According to PBE, Al6P2Sb3As (Cm) has an electron band mass of 0.35 m_e.